DFT results

At the r2SCAN+SOC level, neutral Va_C (next to 1 Mo, 4 Ti and 1 V) in rhombohedral Ti6VMoC4 [R3m, no. 160] (24-atom host supercell, chemical potentials taken from the elemental phases) (remark: doubtful: it includes the strain energy of another functional's geometry) shows a formation energy of 2.70 eV.

At the r2SCAN+rVV10 level, the tetragonal V2MoCr(110) surface [P4/mmm, no. 123] (4.2 Å thick layer) shows a work function of 4.71 eV.

According to r2SCAN, Cu_Ge in tetragonal Hf2Ge [I4/mcm, no. 140] (substitution level 1/8) has a lattice constant a of 6.603 Å, a lattice constant c of 5.270 Å, a mean distance from the doped site to its 10 nearest neighbours of 2.764 Å and a change in volume per atom of -0.241 %.

According to PBEsol, the (11-20) surface of ZrNb2CrC4 [R3m] (6.3 Å film) has a net magnetic moment of 0.00 μB per atom.

At the HSE06 level, the monoclinic Au2CuSn3(100) surface [C2/m, no. 12] (13.0 Å thick layer) shows a theoretical band gap of 0.00 eV.

At the r2SCAN+SOC level, tetragonal Pd4Au4Bi [I4/mmm, no. 139] shows a formation energy of -0.10 eV per atom.

According to r2SCAN, monoclinic ZrTiNbN3 [C2/c, no. 15] has a shortest distance between two atoms of 2.146 Å.

At the r2SCAN level, orthorhombic Hf3TaNi2 [Fmm2, no. 42] shows a lattice constant a of 5.095 Å, a lattice constant b of 9.023 Å, a lattice constant c of 8.877 Å, a density of 13.57 g/cm³, a mean distance to the nearest neighbour of 2.642 Å and a shortest distance between two atoms of 2.548 Å.

At the PET-OMat-S (machine-learned potential) level, tetragonal CoAl3 [P42/mnm, no. 136] (remark: without LO-TO splitting) shows a highest zone-center phonon frequency of 421 cm⁻¹.

According to PBEsol+DMFT, N_O (4-fold site) in monoclinic Ca2ScMoO6 [C2/m, no. 12] (doped with 16.7% nitrogen) has a largest lasting moment of a d shell in the paramagnet of 0.079 μB and a largest instantaneous moment of a d shell of 1.590 μB.

At the PBEsol level, the cubic RhZnSn(110) surface [F-43m, no. 216] (10.7 Å thick layer) shows a theoretical band gap of 0.00 eV.

At the r2SCAN level, the rhombohedral Cr3Fe(0001) surface [R-3m, no. 166] (4.0 Å thick layer) (remark: doubtful) shows a density of states within about 0.2 eV of the Fermi level of 0.551 states/eV per atom, a spin polarisation near the Fermi level of -19.70 % and a largest spin moment on one atom of 3.549 μB.

According to PBEsol, I_Te (4-fold site) in monoclinic CsAlTe2 [C2, no. 5] (substitution level 1/16) has a net spin moment of the cell of 1 μB and a largest spin moment on one atom of 0.289 μB.

At the HSE06 level, neutral v_Ga in rhombohedral Sc4AuZnGa2 [R-3m, no. 166] (32-site supercell) shows a density of states within about 0.4 eV of the Fermi level of 0.482 states/eV per atom.

According to PBEsol, the rhombohedral Co2MoSi3(11-20) surface [R3m, no. 160] (3.8 Å thick layer) has a mean distance to the nearest neighbour of 2.236 Å, a distance between the film's outermost nuclei of 2.026 Å and a shortest distance between two atoms of 2.198 Å.

According to PBEsol, hexagonal ordered NaSe0.5S0.5 [P63mc, no. 186] has a volume of 23.1 Å³ per atom.

At the PBEsol+SOC level, hexagonal MnAu3 [P63/mmc, no. 194] (remark: not the ground state) shows a net magnetic moment of 1.08 μB per atom.

According to vdW-DF3-opt1, the rhombohedral YScAl2N4(11-20) surface [R3m, no. 160] (6.2 Å thick layer) has an ionization potential of 4.06 eV.

According to MS-B86bl, the (100) surface of SrMgAg5 [I-4m2] (3.6 Å film) has a work function of 4.03 eV.

At the HSE06 level, Co_Zn (6-fold site) in cubic Ti3Zn3N [Fd-3m, no. 227] (substitution level 1/12) shows a density of states within about 0.4 eV of the Fermi level of 0.521 states/eV per atom.

According to r2SCAN+D3(BJ), a sheet of Nb2MoSe6 [C2/m] (1 layer) has a formation energy of -0.75 eV per atom.

At the PBEsol level, the rhombohedral NiCuAl3(11-20) surface [R3m, no. 160] (8.3 Å thick layer) shows a density of states within about 0.2 eV of the Fermi level of 0.488 states/eV per atom.

At the r2SCAN level, tetragonal TaNb2Ge2 [P4/mbm, no. 127] shows a formation energy of -0.46 eV per atom.

At the optB88-vdW level, the tetragonal PtTe(101) surface [P42/mmc, no. 131] (3.4 Å thick layer) (remark: doubtful) shows a density of states within about 0.2 eV of the Fermi level of 0.835 states/eV per atom.